Computed values

When a (110)-oriented surface of In<sub>2</sub>PAs (#123) (5.6 Å thick) is calculated with PBEsol+D3(BJ) (remark: doubtful: it includes the strain energy of another functional's geometry), the γ<sub>surf</sub> is 0.80 J m⁻². When a (10-10)-oriented surface of Sc<sub>4</sub>Pd<sub>2</sub>CuIn (#166) (5.4 Å thick) is calculated with DFT-HSE06 (remark: doubtful: it includes the strain energy of another functional's geometry), the γ<sub>surf</sub> is 1.38 J m⁻². When a (110)-oriented surface of La<sub>2</sub>AsTe (#123) (12.5 Å thick) is calculated with HSE03 (remark: doubtful: it includes the strain energy of another functional's geometry), the γ<sub>surf</sub> is 0.44 J m⁻². We ran r2SCAN+D3(BJ) on a (10-10)-oriented surface of PdAg<sub>3</sub> (#194) (9.8 Å thick) and found that its γ<sub>surf</sub> is 1.45 J m⁻². We ran DFT-HSE06 on a (010)-oriented surface of Sc<sub>4</sub>AsTe<sub>4</sub> (#12) (4.0 Å thick) (remark: doubtful: it includes the strain energy of another functional's geometry) and found that its γ<sub>surf</sub> is 0.62 J m⁻². When the (010) surface of SrZrO3 (C2/c) (10.0 Å film) is calculated with SevenNet-l3i5 (machine-learned potential), the γ<sub>surf</sub> is 1.03 J m⁻². When a (110)-oriented surface of CaLaNiCu (#38) (8.5 Å thick) is calculated with PET-OMat-S (machine-learned potential), the γ<sub>surf</sub> is 0.70 J m⁻². We ran AM05 on the (010) surface of Cd3Zn2S3Te2 (Cm) (4.2 Å film) (remark: doubtful: it includes the strain energy of another functional's geometry) and found that its γ<sub>surf</sub> is 0.26 J m⁻². When a (001)-oriented surface of Ta<sub>2</sub>Pd (#129) (9.3 Å thick) is calculated with DFT-r2SCAN, the γ<sub>surf</sub> is 3.48 J m⁻². When a (110)-oriented surface of IrCo<sub>2</sub>Ni<sub>2</sub>Al<sub>5</sub> (#99) (8.2 Å thick) is calculated with DFT-r2SCAN, the γ<sub>surf</sub> is 2.03 J m⁻². When a (010)-oriented surface of InAlPSb (#9) (12.7 Å thick) is calculated with DFT-r2SCAN, the γ<sub>surf</sub> is 0.65 J m⁻². We ran HISS on a (110)-oriented surface of PtAgCu<sub>2</sub> (#123) (3.9 Å thick) (remark: doubtful: it includes the strain energy of another functional's geometry) and found that its γ<sub>surf</sub> is 1.50 J m⁻². We ran HSE12 on a (010)-oriented surface of SrBiO<sub>2</sub>Br (#11) (8.5 Å thick) (remark: doubtful: it includes the strain energy of another functional's geometry) and found that its γ<sub>surf</sub> is 0.44 J m⁻². We ran DFT-PBEsol on a (0001)-oriented surface of Ti<sub>2</sub>TaMo<sub>2</sub> (#166) (9.2 Å thick) and found that its γ<sub>surf</sub> is 2.50 J m⁻². When the (110) surface of Ta3Mo (Imma) (7.9 Å film) is calculated with DFT-r2SCAN, the γ<sub>surf</sub> is 3.00 J m⁻². When a (001)-oriented surface of SrMg<sub>4</sub>Ag<sub>2</sub> (#136) (6.8 Å thick) is calculated with vdW-DF-C09 (remark: doubtful: it includes the strain energy of another functional's geometry), the γ<sub>surf</sub> is 1.07 J m⁻². When the (11-20) surface of HgZn4Se2Te3 (R3m) (8.5 Å film) is calculated with DFT-HSE06, the γ<sub>surf</sub> is 0.17 J m⁻². We ran DFT-PBEsol on the (101) surface of Mg2Sc2Co (I4/mmm) (12.3 Å film) and found that its γ<sub>surf</sub> is 1.31 J m⁻². When a (110)-oriented surface of CoAgCu (#12) (10.1 Å thick) is calculated with DFT-HSE06 (remark: doubtful: it includes the strain energy of another functional's geometry), the γ<sub>surf</sub> is 1.06 J m⁻². When a (110)-oriented surface of Sc<sub>2</sub>NbZn (#123) (6.5 Å thick) is calculated with BLYP (remark: doubtful: it includes the strain energy of another functional's geometry), the γ<sub>surf</sub> is 1.07 J m⁻². We ran MACE-MPA-0 (machine-learned potential) on a (110)-oriented surface of PtPd<sub>5</sub>Ag<sub>4</sub> (#123) (3.9 Å thick) and found that its γ<sub>surf</sub> is 1.22 J m⁻². When a (001)-oriented surface of NbIr (#11) (4.9 Å thick) is calculated with DFT-HSE06 (remark: doubtful: it includes the strain energy of another functional's geometry), the γ<sub>surf</sub> is 2.21 J m⁻². We ran DFT-PBEsol on the (100) surface of Ag2CuSnSe4 (I-4) (8.8 Å film) and found that its γ<sub>surf</sub> is 0.50 J m⁻². When a (100)-oriented surface of GdFe<sub>2</sub>B<sub>2</sub> (#139) (3.6 Å thick) is calculated with PBEsol+SOC, the γ<sub>surf</sub> is 2.41 J m⁻². We ran optB86b-vdW on a (11-20)-oriented surface of Cs<sub>2</sub>NaMnH<sub>6</sub> (#164) (12.4 Å thick) (remark: doubtful: it includes the strain energy of another functional's geometry) and found that its γ<sub>surf</sub> is 0.32 J m⁻². We ran PET-OMat-S (machine-learned potential) on a (101)-oriented surface of V<sub>5</sub>Mo<sub>4</sub>Rh (#123) (11.9 Å thick) and found that its γ<sub>surf</sub> is 2.82 J m⁻². When the (110) surface of MgAu7Al2 (I4/mmm) (8.5 Å film) is calculated with HSEsol (remark: doubtful: it includes the strain energy of another functional's geometry), the γ<sub>surf</sub> is 1.08 J m⁻². We ran SevenNet-l3i5 (machine-learned potential) on a (010)-oriented surface of SrCuBiS<sub>3</sub> (#11) (7.9 Å thick) and found that its γ<sub>surf</sub> is 0.43 J m⁻². We ran DFT-PBEsol on the (110) surface of Ca2LaCu (P4mm) (7.6 Å film) and found that its γ<sub>surf</sub> is 0.66 J m⁻². When a (101)-oriented surface of VMo<sub>4</sub>Si<sub>3</sub> (#140) (8.6 Å thick) is calculated with DFT-PBEsol, the γ<sub>surf</sub> is 2.69 J m⁻². We ran DFT (LDA) on a (001)-oriented surface of Sc<sub>2</sub>TiMnSi<sub>2</sub> (#115) (14.1 Å thick) (remark: doubtful: it includes the strain energy of another functional's geometry) and found that its γ<sub>surf</sub> is 1.27 J m⁻². When a (001)-oriented surface of rock-salt gallium(III) phosphide (#225) (10.2 Å thick) is calculated with DFT-PBEsol, the γ<sub>surf</sub> is 0.48 J m⁻². As measured, GaP (zinc-blende, F-43m) has a surface energy of 1.9 J/m² ((110) face).